Calculations on Sn-119 Mossbauer data on ZrAuZnSn (Pmmm) with DFT-r2SCAN yield an isomer shift at Sn nuclei (CaSnO3 or SnO2 standard) of 1.88 mm/s, a quadrupolar splitting for Sn of -1.97 mm/s, a principal EFG component V_zz at the Sn site of 23.7 ×10²¹ V/m² and a Sn quadrupolar asymmetry parameter η_Q of 0.10.
Calculations on Sn-119 Mossbauer data on EuCdSn (P6_3mc) with DFT-r2SCAN yield an isomer shift at Sn nuclei (CaSnO3 or SnO2 standard) of 1.86 mm/s, a quadrupolar splitting for Sn of -0.12 mm/s, a principal EFG component V_zz at the Sn site of 1.41 ×10²¹ V/m² and a Sn quadrupolar asymmetry parameter η_Q of 0.00.
With DFT-r2SCAN, we obtain for the 119Sn Mössbauer spectrum of SrPd2InSn (P21/m) an isomer shift at Sn nuclei (CaSnO3 or SnO2 standard) of 1.82 mm/s, a quadrupolar splitting for Sn of 0.32 mm/s, a principal EFG component V_zz at the Sn site of -3.39 ×10²¹ V/m² and a Sn quadrupolar asymmetry parameter η_Q of 0.89.
Calculations on Sn-119 Mossbauer data on Mg14FeSn (P-6m2) with DFT-r2SCAN yield an isomer shift at Sn nuclei (CaSnO3 or SnO2 standard) of 2.20 mm/s and a quadrupolar splitting for Sn of 0.02 mm/s.
With DFT-r2SCAN, we obtain for Sn-119 Mossbauer data on Mg3In12Sn (P4/mmm) an isomer shift at Sn nuclei (CaSnO3 or SnO2 standard) of 2.92 mm/s, a quadrupolar splitting for Sn of -0.35 mm/s, a principal EFG component V_zz at the Sn site of 4.22 ×10²¹ V/m² and a Sn quadrupolar asymmetry parameter η_Q of 0.00.
Calculations on Sn-119 Mossbauer data on Ba2Al7Sn (P-4m2) with DFT-r2SCAN yield an isomer shift at Sn nuclei (CaSnO3 or SnO2 standard) of 2.10 mm/s, a quadrupolar splitting for Sn of 1.19 mm/s, a principal EFG component V_zz at the Sn site of -14.3 ×10²¹ V/m² and a Sn quadrupolar asymmetry parameter η_Q of 0.00.
Calculations on the 119Sn Mössbauer spectrum of SnGe2Se6 (C2/c) with r2SCAN+rVV10 yield an isomer shift at Sn nuclei (CaSnO3 or SnO2 standard) of 1.67 mm/s, a quadrupolar splitting for Sn of 0.36 mm/s, a principal EFG component V_zz at the Sn site of -4.17 ×10²¹ V/m² and a Sn quadrupolar asymmetry parameter η_Q of 0.57.
With DFT-r2SCAN, we obtain for Sn-119 Mossbauer data on MgPd8Sn2 (Immm) an isomer shift at Sn nuclei (CaSnO3 or SnO2 standard) of 1.55 mm/s, a quadrupolar splitting for Sn of 0.27 mm/s, a principal EFG component V_zz at the Sn site of -2.93 ×10²¹ V/m² and a Sn quadrupolar asymmetry parameter η_Q of 0.79.
Calculations on the 119Sn Mössbauer spectrum of Li2SnF6 (P-31m) with DFT-r2SCAN yield an isomer shift at Sn nuclei (CaSnO3 or SnO2 standard) of -0.34 mm/s, a quadrupolar splitting for Sn of 0.11 mm/s, a principal EFG component V_zz at the Sn site of -1.32 ×10²¹ V/m² and a Sn quadrupolar asymmetry parameter η_Q of 0.00.
Calculations on Sn-119 Mossbauer data on Sc5Sn3S (P6_3/mcm) with DFT-r2SCAN yield an isomer shift at Sn nuclei (CaSnO3 or SnO2 standard) of 1.82 mm/s, a quadrupolar splitting for Sn of -1.05 mm/s, a principal EFG component V_zz at the Sn site of 12.5 ×10²¹ V/m² and a Sn quadrupolar asymmetry parameter η_Q of 0.23.
With r2SCAN+rVV10, we obtain for the 119Sn Mössbauer spectrum of ZnSnSbP (Cc) an isomer shift at Sn nuclei (CaSnO3 or SnO2 standard) of 1.82 mm/s, a quadrupolar splitting for Sn of 0.16 mm/s, a principal EFG component V_zz at the Sn site of -1.83 ×10²¹ V/m² and a Sn quadrupolar asymmetry parameter η_Q of 0.66.
With r2SCAN+rVV10, we obtain for Sn-119 Mossbauer data on Ag2HgSnTeSe3 (Cm) an isomer shift at Sn nuclei (CaSnO3 or SnO2 standard) of 1.79 mm/s, a quadrupolar splitting for Sn of 0.10 mm/s, a principal EFG component V_zz at the Sn site of -1.24 ×10²¹ V/m² and a Sn quadrupolar asymmetry parameter η_Q of 0.30.
With r2SCAN+rVV10, we obtain for Sn-119 Mossbauer data on BaPbSn2Cl8 (P-1) an isomer shift at Sn nuclei (CaSnO3 or SnO2 standard) of 3.94 mm/s, a quadrupolar splitting for Sn of 0.83 mm/s, a principal EFG component V_zz at the Sn site of -9.87 ×10²¹ V/m² and a Sn quadrupolar asymmetry parameter η_Q of 0.31.
With DFT-r2SCAN, we obtain for Sn-119 Mossbauer data on BaPt2Sn (Pmmn) an isomer shift at Sn nuclei (CaSnO3 or SnO2 standard) of 1.48 mm/s, a quadrupolar splitting for Sn of -0.81 mm/s, a principal EFG component V_zz at the Sn site of 9.53 ×10²¹ V/m² and a Sn quadrupolar asymmetry parameter η_Q of 0.44.
With DFT-r2SCAN, we obtain for Sn-119 Mossbauer data on Au14ZnSn (P4/mmm) an isomer shift at Sn nuclei (CaSnO3 or SnO2 standard) of 1.93 mm/s, a quadrupolar splitting for Sn of -0.07 mm/s, a principal EFG component V_zz at the Sn site of 0.82 ×10²¹ V/m² and a Sn quadrupolar asymmetry parameter η_Q of 0.00.
With r2SCAN+rVV10, we obtain for Sn-119 Mossbauer data on SnTaS3 (Pnma) an isomer shift at Sn nuclei (CaSnO3 or SnO2 standard) of 3.30 mm/s, a quadrupolar splitting for Sn of 1.16 mm/s, a principal EFG component V_zz at the Sn site of -12.7 ×10²¹ V/m² and a Sn quadrupolar asymmetry parameter η_Q of 0.83.
Calculations on the 119Sn Mössbauer spectrum of Mg4InSn4 (I4/m) with DFT-r2SCAN yield an isomer shift at Sn nuclei (CaSnO3 or SnO2 standard) of 2.67 mm/s, a quadrupolar splitting for Sn of 1.06 mm/s, a principal EFG component V_zz at the Sn site of -12.7 ×10²¹ V/m² and a Sn quadrupolar asymmetry parameter η_Q of 0.11.